Crystal & Space group & System & Functional & Result \\
\hline
Ti$_{7}$Bi & I4/mmm, no. 139 & - & PET-MAD-S 1.6 (machine-learned potential) & ΔE$_{f}$ -0.08 eV atom⁻¹ \\
C10H6Ga2F4N4 & C2/m & - & HISS & conduction-band effective mass 2.71 mₑ \\
Au$_{3}$Mg$_{4}$ & I4/mmm, no. 139 & - & DFT-PBEsol & N(E) within ~0.2 eV of E$_{F}$ 0.281 states/eV per atom \\
SnSi6C2Ge5 & R3m & at 1.5 GPa & DFT-PBEsol & N(E) within ~0.4 eV of E$_{F}$ 0.093 states/eV per atom \\
VRe & P2$_{1}$/m, no. 11 & - & SOGGA & N(E) within ~0.2 eV of E$_{F}$ 0.574 states/eV per atom; mean Fermi velocity ⟨v$_{F}$⟩ 5.368 10⁵ m/s; energy difference ΔE with respect to the Imma phase 54.19 meV per atom \\
ordered Sn$_{0.5}$Si$_{2.5}$N$_{4}$ & I$\bar{4}$, no. 82 & - & evGW0@r²SCAN & calculated E$_{g}$ (direct) 5.460 eV \\
GaB$_{5}$P$_{6}$ & P3m1, no. 156 & +3% equibiaxial strain in (10$\bar{1}$0) & DFT (LDA) & N(E) within ~0.4 eV of E$_{F}$ 0.086 states/eV per atom \\
MgZnSe2 & P-6m2 & +3% uniaxial strain along [0001], other dimensions held & PET-MAD-S 1.6+D3(BJ) (machine-learned potential) & ΔE vs. the undeformed cell 4.571 meV per atom; uniaxial stress σ (positive in tension) 1.967 GPa \\
CoAu$_{2}$AgIn & P3m1, no. 156 & - & DFT-PBEsol & cell parameter a 4.329 Å; unit-cell parameter c 5.518 Å; D$_{calc}$ 12.53 g/cm^3; average nearest-neighbor distance 2.648 Å \\
ordered TiCl$_{1.5}$Br$_{1.5}$ & Amm2, no. 38 & -1.5% equibiaxial strain in (010) & rev-vdW-DF2 & average volume per atom 25.2 Å3/atom \\
BiH3 & Ama2 & - & HSE06+D3(BJ) & calculated E$_{g}$ (direct) 3.845 eV \\
LaAsS4 & I41/a & - & DFT-PBEsol & elastic stiffness constant C$_{33}$ 87.44 GPa; elastic stiffness constant C$_{44}$ 21.21 GPa; ν$_{VRH}$ 0.364; longitudinal sound velocity v$_{l}$ (polycrystalline) 4.683 km s⁻¹; polycrystalline transverse sound velocity 2.163 km s⁻¹; Debye temperature derived from elastic moduli 255.7 K \\
Ca$_{3}$MgIn$_{16}$ & Pm, no. 6 & - & DFT-r2SCAN & calculated E$_{g}$ 0.00 eV \\
Ti5Ag3 & P4/mmm & - & DFT-PBEsol & ΔE$_{f}$ -0.05 eV atom⁻¹ \\
In$_{4}$AlP$_{4}$Sb & R3m, no. 160 & - & DFT-r2SCAN & cell parameter a 4.196 Å; unit-cell parameter c 51.77 Å; D$_{calc}$ 4.618 g/cm^3; average nearest-neighbor distance 2.529 Å; min. P–1NN distance 2.358 Å; maximum distance from P to its first-shell neighbors 2.566 Å \\
CuBi$_{2}$O$_{6}$ & C2, no. 5 & - & DFT-HSE06 & calculated E$_{g}$ 0.00 eV \\
MgAl2O4 spinel & Fd-3m & -1% biaxial strain in the (110) plane & DFT-r2SCAN & calculated E$_{g}$ (direct) 6.300 eV \\
Sr$_{4}$As$_{2}$ClBr & P$\bar{1}$, no. 2 & under an applied pressure of 3 GPa & DFT-HSE06 & calculated E$_{g}$ (direct) 1.034 eV; reciprocal of the direction-averaged inverse hole effective mass 0.349 mₑ \\
InB$_{2}$ & P6/mmm, no. 191 & - & AM05 & N(E) within ~0.2 eV of E$_{F}$ 0.271 states/eV per atom; mean Fermi velocity ⟨v$_{F}$⟩ 12.80 10⁵ m/s \\
Ti$_{2}$GaN MAX phase & - & under uniaxial strain of +2.25% in the [0001] direction & DFT-r2SCAN & N(E) within ~0.2 eV of E$_{F}$ 0.401 states/eV per atom; ΔE vs. the undeformed cell 5.043 meV per atom; uniaxial stress σ (positive in tension) 5.589 GPa \\
UCo$_{2}$Ge$_{2}$ & P4/mmm, no. 123 & - & DFT-PBEsol & spin polarization near E$_{F}$ 8.15 %; Hill shear modulus 49.26 GPa; Hill-averaged Young's modulus 134.1 GPa; largest local spin magnetic moment μ$_{spin}$ 1.501 μB; ν$_{VRH}$ 0.361 \\
MgGeTl2In2O8 & Cm & - & DD-r²SCANH & calculated E$_{g}$ (direct) 2.237 eV \\
MgMn$_{4}$Se$_{2}$Te$_{3}$ & I$\bar{4}$m2, no. 119 & ferromagnetic (110) planes stacked antiferromagnetically & DFT-PBEsol & average volume per atom 27.1 Å3/atom \\
Fe3PtNi4 & Pmmm & +1% uniaxial strain along [100] & DFT-PBEsol & maximum distance from Ni to its first-shell neighbors 2.580 Å; ⟨ε$_{⊥}$⟩ -0.286 % \\